Computed values

formula	case	method	remark	result
clean Ru(0001) surface	reaction Ru(dmbd)(CO)3 → Ru(dmbd)(CO)2* + CO* (Ru(dmbd)(CO)3 = tricarbonyl(2,3-dimethylbutadiene)ruthenium) at a full inhibitor layer of ethanol (bound by EtOH → C2H5O* + ½ H2; 5.7 per nm²), simulation cell cross-section 1.57 nm²	rev-vdW-DF2//r2SCAN+rVV10	not checked against measurements; from a constrained structure, not a true saddle; the inhibitors move aside, over an unknown barrier; the top may be a constrained point on the way into the layer	apparent activation energy relative to the separated reactants 1.12 eV
clean W(110) surface	reaction Mo(NMe2)4 → C8H23MoN4* + H* (by C-H scission; Mo(NMe2)4 = tetrakis(dimethylamido)molybdenum) at a full inhibitor layer of acetylacetone (enol) (bound by Hacac → C5H7O2* + ½ H2; 2.7 per nm²), less one molecule per cell,, simulation cell cross-section 1.48 nm²	r2SCAN+rVV10	not checked against measurements; an unconfirmed saddle	apparent activation energy relative to the separated reactants -0.49 eV; activation barrier relative to the adsorbed state 0.65 eV; change in transition-state energy on inhibition, inhibited minus uninhibited, most favourable site on each surface 3.90 eV
a-SiO₂ (4.1 OH/nm²)	reaction [C4H11O2Si]* + Ru(tmm)(CO)3 → [C4H11O2Si]Ru(tmm)(CO)2* + CO (Ru(tmm)(CO)3 = tricarbonyl(trimethylenemethane)ruthenium) at a full inhibitor layer of butyltrihydroxysilane (bound by Si(nBu)(OH)3 + H* → SiC4H11O2* + H2O; 2.8 per nm²), simulation cell cross-section 1.45 nm²	optB88-vdW//r2SCAN+rVV10	not checked against measurements; an unconfirmed saddle; one patch of a glass that a learned potential made; the slab has a lower form	apparent activation energy relative to the separated reactants 0.69 eV; activation barrier relative to the adsorbed state 1.60 eV
organosilicate glass (SiCOH) with one methyl group to each Si (modelled as Si22C22O33H66)	reaction Si-O + H2 → Si-H + H-O of one molecule with one Si-O bond, at one 1.63 Å bond picked as typical, with the attacked Si bonded to 3 O and 1 C, and the leaving O to 2 Si at an angle of 148° to the bond	PBE0-D3(BJ) on r2SCAN+rVV10 geometries	barely checked against measurements; the glass is a bond-switching model; probably about 0.2 eV too low, to judge by coupled cluster on molecules	relative TS energy ΔE_TS (w.r.t. the gas-phase reactant and guest-free glass) 2.63 eV; ΔE‡ relative to the molecule's lowest minimum beside the bond 2.64 eV